## Ga2GeO5 in Cmcm, Ga vacancy
r2SCAN with HSE06 band edges results
(0/+3) CTL above the VBM: 1.53 eV
(0/+3) CTL below the CBM: 3.02 eV
(-3/-2) CTL above the VBM: 2.77 eV
(-3/-2) CTL below the CBM: 1.78 eV

## Sr5V3O12F in P63/m, (10-11) surface, ending in half a plane of O over Sr, O, half a plane of O and SrVO, from the bulk band edges
DFT-HSE06 results
EA: 1.41 eV